DFT results

HfPt₂O₆ (space group P3̄1m, no. 162) was studied in r2SCANh, where its theoretical largest energy gap near the Fermi level equals 2.921 eV and its theoretical energy separation between the highest filled and lowest empty states equals 2.921 eV.